Q: What does PBEsol give for monoclinic BaNi2GeAs (C2/m)?
A: The shortest distance from Ba to its first shell of neighbours is 3.277 Å and the longest distance from Ba to its first shell of neighbours is 3.813 Å.